{"formula": "Ga2Pt2ScZn2", "sg": "R-3m", "case": "(0001) facet, d_slab = 20.7 Å", "xc": "DFT (PBEsol)", "N(E) within ~0.2 eV of E_F [states/eV per atom]": 0.454}
{"formula": "Ir3MgZr2", "sg": "P4/mmm", "case": "(1 1 0) facet, d_slab = 9.3 Å", "xc": "r2SCAN meta-GGA", "N(E) within ~0.2 eV of E_F [states/eV per atom]": 0.321}
{"formula": "La2Pd3Zn6", "sg": "P-62m", "case": "(10-10) facet, d_slab = 6.6 Å", "xc": "r2SCAN meta-GGA", "N(E) within ~0.2 eV of E_F [states/eV per atom]": 0.545}
{"formula": "Ag6Cu", "sg": "R-3", "case": "(11-20) facet, d_slab = 11.2 Å", "xc": "DFT-LDA", "N(E) within ~0.2 eV of E_F [states/eV per atom]": 0.298}
{"formula": "NiRhRu4", "sg": "P3m1", "case": "(11-20) facet, d_slab = 4.0 Å", "xc": "r2SCAN meta-GGA", "N(E) within ~0.2 eV of E_F [states/eV per atom]": 1.731}
{"formula": "ScRh2Si2", "sg": "I4/mmm", "xc": "HSE03", "N(E) within ~0.2 eV of E_F [states/eV per atom]": 0.332}
{"formula": "Ga2MgNi2Y", "sg": "P-3m1", "xc": "MS-B86bl", "N(E) within ~0.2 eV of E_F [states/eV per atom]": 0.604}
{"formula": "WCoPt2", "sg": "I4/mmm", "xc": "DFT-LDA", "N(E) within ~0.2 eV of E_F [states/eV per atom]": 1.193, "avg. Fermi velocity v_F [10⁵ m/s]": 2.465, "spin polarization ratio near the Fermi energy [%]": -33.62, "max. atomic spin moment m_s [μB]": 0.481}
{"formula": "ordered Ba0.5Sr0.5PtGa", "sg": "P-3m1", "case": "(11-20) facet, d_slab = 6.5 Å", "xc": "HSE06 hybrid DFT", "N(E) within ~0.2 eV of E_F [states/eV per atom]": 0.385}
{"formula": "BaPd2SbSn", "sg": "P21/m", "xc": "BEEF-vdW", "remark": "doubtful", "N(E) within ~0.2 eV of E_F [states/eV per atom]": 0.490}
{"formula": "Cu5Ge", "sg": "C2/m", "case": "(1 0 0) facet, d_slab = 7.6 Å", "xc": "r2SCAN meta-GGA", "remark": "doubtful", "N(E) within ~0.2 eV of E_F [states/eV per atom]": 0.256}
{"formula": "Co3CuPt4", "sg": "P4/mmm", "case": "(1 1 0) facet, d_slab = 5.7 Å", "xc": "HISS", "remark": "doubtful: the cells may be in different spin or electronic states, so their differences needn't come from the stated change", "N(E) within ~0.2 eV of E_F [states/eV per atom]": 0.351, "spin polarization ratio near the Fermi energy [%]": -35.59, "max. atomic spin moment m_s [μB]": 2.642}
{"formula": "MoP", "sg": "I41md", "xc": "r2SCAN meta-GGA", "N(E) within ~0.2 eV of E_F [states/eV per atom]": 0.566, "avg. Fermi velocity v_F [10⁵ m/s]": 4.204}
{"formula": "ScSe4Y4", "sg": "I4/m", "case": "(1 1 0) facet, d_slab = 18.5 Å", "xc": "SCAN+rVV10", "N(E) within ~0.2 eV of E_F [states/eV per atom]": 0.759}
{"formula": "AuCa3Ge2Sn3", "sg": "P-62m", "case": "(10-10) facet, d_slab = 19.6 Å", "xc": "HISS", "N(E) within ~0.2 eV of E_F [states/eV per atom]": 0.297}
{"formula": "silver(II) sulfate (AgSO4)", "sg": "I-4", "case": "(1 0 0) facet, d_slab = 11.7 Å", "xc": "DFT (PBEsol)", "N(E) within ~0.2 eV of E_F [states/eV per atom]": 0.590}
{"formula": "Sc2Zn2Al", "sg": "P4/mbm", "case": "(100) surface, 6.7 Å film", "xc": "DFT (PBEsol)", "remark": "doubtful", "N(E) within ~0.2 eV of E_F [states/eV per atom]": 0.965}
{"formula": "C3Nb2Ti2", "sg": "C2/m", "case": "(0 0 1) facet, d_slab = 10.5 Å", "xc": "r2SCAN meta-GGA", "N(E) within ~0.2 eV of E_F [states/eV per atom]": 0.595}
{"formula": "NiSb2Tb", "sg": "P4/nmm", "case": "(1 0 0) facet, d_slab = 4.3 Å", "xc": "DFT (PBEsol)", "N(E) within ~0.2 eV of E_F [states/eV per atom]": 2.321, "spin polarization ratio near the Fermi energy [%]": -74.42, "max. atomic spin moment m_s [μB]": 5.728}
{"formula": "Zr4Ta2C5", "sg": "C2/m", "case": "(010) surface, 9.7 Å film", "xc": "r2SCAN meta-GGA", "N(E) within ~0.2 eV of E_F [states/eV per atom]": 0.576}
{"formula": "Heusler Pd2SnTb", "xc": "vdW-DF2", "N(E) within ~0.2 eV of E_F [states/eV per atom]": 1.267, "avg. Fermi velocity v_F [10⁵ m/s]": 2.141, "spin polarization ratio near the Fermi energy [%]": -58.45, "max. atomic spin moment m_s [μB]": 5.681}
{"formula": "HfPtPdCu", "sg": "I-4m2", "xc": "HSE06 hybrid DFT", "N(E) within ~0.2 eV of E_F [states/eV per atom]": 0.305, "avg. Fermi velocity v_F [10⁵ m/s]": 6.635}
{"formula": "Al2CNTa4", "sg": "P-3m1", "case": "(11-20) facet, d_slab = 4.5 Å", "xc": "HSE06 hybrid DFT", "N(E) within ~0.2 eV of E_F [states/eV per atom]": 0.345}
{"formula": "MoV5", "sg": "Cmmm", "case": "(1 0 0) facet, d_slab = 6.3 Å", "xc": "r2SCAN meta-GGA", "N(E) within ~0.2 eV of E_F [states/eV per atom]": 1.471}